Within r²SCAN+rVV10, HgCd4Te5 [I-4] is found to have a formation energy from the elements of -0.45 eV per atom.
Ti3GeC2 [P63/mmc] was studied in r²SCAN, where its formation energy from the elements equals -0.95 eV per atom.
Within r²SCANh, LuTi8Nb8Sb7O48 [P1] is found to have a formation energy from the elements of -2.73 eV per atom.
Within r²SCAN, SrCu9Ge4 [I4/mcm] is found to have a formation energy from the elements of -0.17 eV per atom.
Within r²SCAN+U, monoclinic Ce$_{4}$PbNa$_{4}$Rb$_{7}$F$_{24}$ [P2] is found to have a formation energy from the elements of -3.45 eV per atom.
trigonal BaGeTeO$_{6}$ [P312] was studied in r²SCAN, where its formation energy from the elements equals -1.96 eV per atom.
rhombohedral NbLiF$_{6}$ [R$\bar{3}$] was studied in r²SCAN+rVV10, where its formation energy from the elements equals -3.40 eV per atom.
orthorhombic Ta$_{2}$ZrC [Cmmm] was studied in r²SCAN, where its formation energy from the elements equals -0.48 eV per atom.
Within r²SCAN, Ta3C2 [Immm] is found to have a formation energy from the elements of -0.66 eV per atom.
Within r²SCAN+rVV10, tetragonal Sn$_{4}$NaSe$_{5}$ [I4/m] is found to have a formation energy from the elements of -0.60 eV per atom.
orthorhombic Ba$_{2}$Ge$_{2}$Se$_{5}$ [Pnma] was studied in r²SCAN+rVV10, where its formation energy from the elements equals -1.31 eV per atom.
Within r²SCAN+rVV10, trigonal CrTbTeO$_{6}$ [P$\bar{3}$1c] is found to have a formation energy from the elements of -2.42 eV per atom.
Within r²SCAN+rVV10, rhombohedral ZnPdCa$_{2}$ [R3m] is found to have a formation energy from the elements of -0.44 eV per atom.
Within r²SCAN, tetragonal AgCuPr$_{2}$ [P4/mmm] is found to have a formation energy from the elements of -0.18 eV per atom.
Within r²SCAN+rVV10, tetragonal In$_{2}$CdSe$_{4}$ [I$\bar{4}$2m] is found to have a formation energy from the elements of -0.71 eV per atom.
CaAgBi2 [P4/nmm] was studied in r²SCAN+rVV10, where its formation energy from the elements equals -0.44 eV per atom.
Within r²SCANh, monoclinic Sn$_{15}$Ti$_{8}$CdO$_{32}$ [Cm] is found to have a formation energy from the elements of -2.20 eV per atom.
LaScIr [P4/nmm] was studied in r²SCAN, where its formation energy from the elements equals -0.77 eV per atom.
Within HSE, Ac3Al5O12 [Ia-3d] is found to have a formation energy from the elements of -3.23 eV per atom.
AcIr2Ga2 [P4/nmm] was studied in r²SCAN, where its formation energy from the elements equals -0.79 eV per atom.
tetragonal AlFe$_{4}$Si$_{3}$ [P4/mmm] was studied in r²SCAN, where its formation energy from the elements equals -0.29 eV per atom.
Within r²SCAN, monoclinic Zr$_{2}$HfC$_{2}$ [C2/c] is found to have a formation energy from the elements of -0.85 eV per atom.
Within GGA-PBEsol, orthorhombic MgGeN$_{2}$ is found to have a formation energy from the elements of -0.67 eV per atom.
Within r²SCAN+U, CaMnSnO4 [Imma] is found to have a formation energy from the elements of -2.36 eV per atom.